In5PAs3Sb (#160) | PET-OMat-S+D3(BJ) (machine-learned potential) | stiffness matrix element C44 20.95 GPa | ν_VRH 0.300 | theoretical Vickers hardness (H_v, empirical model) 3.564 GPa | polycrystalline longitudinal elastic wave velocity v_l 3.908 km s⁻¹ | polycrystalline shear wave velocity 2.088 km s⁻¹ | Debye temperature Θ_D from the average sound velocity 225.5 K
CsKLi2Se2 (#99) | PBEsol | m_e* 0.27 m0